Computed values

TASK run on O vacancy–NH complex near the amorphous SiO2/amorphous InGaZnO4 interface (model 2), 6.6 Å into the amorphous InGaZnO4 from interface 1 (remark: one site in one model; the glass itself may hold the carrier; the passivant doesn't stay bonded at the defect; the same calculation in HSE06 missed its lab check) finished: (+1/0) charge transition level above the a-InGaZnO4 VBM = 0.00 eV
TASK run on an O vacancy with added 2 H near the interface of amorphous Al2O3 on amorphous InGaZnO4, 5.1 Å into the amorphous Al2O3 from interface 2 (remark: one site in one model; the passivant doesn't stay bonded at the defect; includes a wider rearrangement of the stack; an unsure charge correction; the same calculation in HSE06 missed its lab check) finished: (+4/+2) charge transition level above the a-InGaZnO4 VBM = 1.81 eV